DFT results

formula & symmetry & system & method & remark & result \\
\hline
gamma-WO$_{3}$ & - & Re-for-W substitution (ReW) (site 1 of 2), 1-in-8 replacement & r2SCAN & - & calculated HOMO-LUMO energy gap ΔE$_{HL}$ 0.000 eV \\
Mg$_{2}$NiCu & Fm$\bar{3}$m, no. 225 & Au-for-Cu substitution (AuCu), 1-in-8 replacement & SCAN+rVV10 & - & N(E) within ~0.4 eV of E$_{F}$ 0.435 states/eV per atom \\
HfTeSe$_{4}$ & P2/m, no. 10 & isolated sheet, number of layers: 3 & r2SCAN+D3(BJ) & doubtful & hole effective mass (harmonic mean over directions) 0.285 m0 \\
Ti3Sb & Pm-3m & (111) surface, 7.1 Å film & PBEsol & - & WF 4.14 eV \\
IrCuIn4 & Fmmm & - & HSE06 & - & N(E) within ~0.4 eV of E$_{F}$ 0.415 states/eV per atom \\
(11$\bar{2}$0) SrTiF$_{6}$ surface & R$\bar{3}$m, no. 166 & 3.6 Å thick & LDA & - & E$_{vac}$ − E$_{VBM}$ 9.19 eV \\
(110) TiPt$_{2}$Cu surface & P4/mmm, no. 123 & 9.1 Å thick & HSE06 & - & calculated energy band gap 0.00 eV \\
(11$\bar{2}$0) PdNiIn$_{3}$ surface & P$\bar{3}$m1, no. 164 & 6.7 Å thick & r2SCAN & doubtful & N(E) within ~0.2 eV of E$_{F}$ 0.446 states/eV per atom \\
BaAg$_{3}$Te$_{3}$ & R$\bar{3}$, no. 148 & I-for-Te substitution (ITe), 1-in-12 replacement & HSE06 & - & N(E) within ~0.4 eV of E$_{F}$ 0.437 states/eV per atom \\
CaO$_{4}$Cl$_{2}$ & - & neutral vacancy on the Ca sublattice (VCa) in a sheet, supercell size: 28 atoms & r2SCAN & - & M$_{tot}$ per cell 2 μB; largest local magnetic moment (spin contribution) 0.078 μB \\
Sc$_{3}$ZnO & P6$_{3}$/m, no. 176 & C-for-O substitution (CO), 1-in-6 replacement & PBEsol & - & N(E) within ~0.4 eV of E$_{F}$ 0.814 states/eV per atom \\
α-B & - & substitutional Be (BeB) (6-fold site), doped with 2.08% beryllium & MS0 & - & M$_{tot}$ per cell 0.999 μB; largest local magnetic moment (spin contribution) 0.289 μB \\
(110) ScZrIrAg surface & F$\bar{4}$3m, no. 216 & 9.3 Å thick & vdW-DF-cx & - & calculated energy band gap 0.00 eV \\
ordered W$_{1.5}$Mo$_{1.5}$Pt & P4mm, no. 99 & Pd-for-Pt substitution (PdPt) (next to 4 Mo and 8 W), 1-in-8 replacement & HSE06 & - & N(E) within ~0.4 eV of E$_{F}$ 0.634 states/eV per atom \\
MoRu2Ni & P4/mmm & Co substituting for Ru, 1 in 16 & r2SCAN & - & substitution energy 0.10 eV \\
TaNb$_{3}$Cr$_{3}$ & P6mm, no. 183 & - & PBEsol & - & V/N 15.1 Å³ per atom \\
La2Pd4GeAs3 & C222 & Si substituting for As (5-fold site), 1 in 9 & SG4 & doubtful: it includes the strain energy of another functional's geometry & substitution energy -0.02 eV \\
A15 V$_{3}$Ni & - & - & BLYP & - & N(E) within ~0.4 eV of E$_{F}$ 1.386 states/eV per atom \\
(010) SrHN surface & Cmcm, no. 63 & 12.6 Å thick & SCAN & - & E$_{vac}$ − E$_{VBM}$ 2.29 eV \\
(11$\bar{2}$0) Li$_{2}$SrSe$_{2}$ surface & P$\bar{3}$m1, no. 164 & 12.9 Å thick & HSE06 & - & surface energy γ 0.55 J m⁻² \\
ScPt2Si2 & P4/nmm & Ni substituting for Si (4-fold site), 1 in 16 & HISS & doubtful: the cell isn't fully relaxed & N(E) within ~0.4 eV of E$_{F}$ 0.318 states/eV per atom \\
In$_{2}$CdGeSe$_{4}$ & I$\bar{4}$2m, no. 121 & - & rev-vdW-DF2 & - & ω$_{max}$(Γ) of the simulation cell 248.9 cm^-1 \\
SrV$_{4}$O$_{10}$ & P$\bar{1}$, no. 2 & Na-for-vanadium substitution ($\mathrm{Na_{V}}$) (site 2 of 4), 1-in-8 replacement & r2SCAN & doubtful & M$_{tot}$ per cell 0.000 μB; largest local magnetic moment (spin contribution) 0.886 μB \\
(001) Ca$_{2}$LaCu$_{4}$Ga$_{2}$ surface & C2/m, no. 12 & 16.1 Å thick & vdW-DF-C09 & - & calculated energy band gap 0.00 eV \\
Cu$_{2}$In$_{2}$S$_{3}$Te & C2, no. 5 & - & HSE06 & - & E$_{form}$ -0.56 eV/atom \\
NiZn$_{13}$ & C2/m, no. 12 & - & r2SCAN & - & a-axis length 10.70 Å; cell length b 7.377 Å; lattice constant c 5.013 Å; ρ$_{calc}$ 7.783 g/cm³; mean nearest-neighbour distance 2.525 Å; conventional unit-cell parameter β 101.4 ° \\
Sc8SnGe3Se4 & R-3m & - & LDA & doubtful: it includes the strain energy of another functional's geometry & energy relative to the composition-weighted average of Sc$_{2}$GeSe and Sc$_{2}$SnSe in their R$\bar{3}$m forms 14.57 meV atom⁻¹ \\
(111) Mg$_{6}$In$_{2}$N surface & Fm$\bar{3}$m, no. 225 & 15.3 Å thick & PBEsol & - & WF 3.93 eV \\
NiCu$_{8}$ & I4/mmm, no. 139 & - & PBEsol & - & E$_{form}$ 0.00 eV/atom \\
LaI$_{3}$ & Cmcm, no. 63 & isolated sheet, number of layers: 3 & HSE06+D3(BJ) & - & EA 3.76 eV \\
Zn$_{4}$AuP$_{7}$ & P1, no. 1 & closely spaced impurity pair & BEEF-vdW & doubtful: it includes the strain energy of another functional's geometry & E$_{int}$ of the pair (< 0 for attraction) -0.542 eV \\
Ta$_{3}$Ni$_{4}$ & I4/mmm, no. 139 & - & HSE06 & doubtful: it includes the strain energy of another functional's geometry & E$_{form}$ -0.28 eV/atom \\